Computed values

Calculations on the initial uptake of bis(cyclopentadienyl)nickel with no inhibitor on bare TiN(100) versus amorphous Si3N4 with 4.3 NH2 and 4.3 NH per nm² (precursor at 10 Pa) with transition-state theory on r2SCAN+rVV10 (no better than guessing on published processes) (remark: this method missed its lab check on sticking probabilities; first steps on ideal surfaces, not a film's selectivity; one patch of a glass that a learned potential made; the slab has a lower form; this approach missed its lab check on selectivity; uptake on Si3N4 may be too low; uptake on TiN(100) may be too high) yield a decades of uptake selectivity, TiN(100) over Si3N4, at 150 °C of 15.1, a decades of uptake selectivity, TiN(100) over Si3N4, at 250 °C of 13.4 and a decades of uptake selectivity, TiN(100) over Si3N4, at 350 °C of 12.3.